First-principles data

| compound | symmetry | theory | real part of the dielectric constant at a wavelength of 633 nm | imaginary part of the dielectric function at 633 nm |
|---|---|---|---|---|
| orthorhombic Pd3CuAu2 | Cmmm | r2SCAN meta-GGA | -9.0 | 16 |
| D024 TiPd3 | P63/mmc | r2SCAN meta-GGA | 6.3 | 57 |
| orthorhombic Zr3Ti | Imm2 | r2SCAN meta-GGA | -3.6 | 30 |
| tetragonal YTiAs | P4/nmm | r2SCAN meta-GGA | 3.4 | 12 |
| HfTi3Sb2As2 | P3m1 | r2SCAN meta-GGA | 5.1 | 18 |
| tetragonal La5CuAg4 | P4/mmm | r2SCAN meta-GGA | -3.2 | 12 |
| orthorhombic YScCu3 | Cmcm | r2SCAN meta-GGA | -12 | 9.3 |
| TiMo5Si2 | P-4m2 | r2SCAN meta-GGA | 9.3 | 35 |
| hexagonal Tb2Co2I | P63/mmc | r2SCAN meta-GGA | 6.8 | 14 |
| La2NiIr | P21/m | r2SCAN meta-GGA | -1.0 | 26 |
| orthorhombic RhPt3Sn2 | Pmc21 | r2SCAN meta-GGA | -2.3 | 21 |
| orthorhombic Y2Ir5Zn5 | Pmmm | r2SCAN meta-GGA | -7.6 | 18 |
| hexagonal Nb4AlC2S | P-6m2 | r2SCAN meta-GGA | -4.0 | 16 |
| monoclinic La4Zn2N | C2/m | r2SCAN meta-GGA | -9.2 | 16 |
| orthorhombic NiGe | Pnma | r2SCAN meta-GGA | 1.2 | 24 |
| orthorhombic Ir2ZrIn | Pmmm | r2SCAN meta-GGA | 11 | 21 |
| tetragonal YTa2Ga2 | I4/mmm | r2SCAN meta-GGA | 2.5 | 12 |
| Y2IrGe | P21/m | r2SCAN meta-GGA | -0.79 | 15 |
| hexagonal Ba2NiCuP2 | P-6m2 | r2SCAN meta-GGA | 4.9 | 8.0 |
| Sc2ZrAg | P4/mmm | r2SCAN meta-GGA | -5.7 | 18 |
| tetragonal Sr2Ag3AuZn4 | P-4m2 | r2SCAN meta-GGA | -17 | 13 |
| hexagonal YRh6Ge3Si | P-6m2 | r2SCAN meta-GGA | 1.2 | 22 |
| hexagonal Nb3AuC2 | P63/mmc | r2SCAN meta-GGA | -7.4 | 22 |
| rhombohedral MgPt4CuAl2 | R-3m | r2SCAN meta-GGA | -5.6 | 9.4 |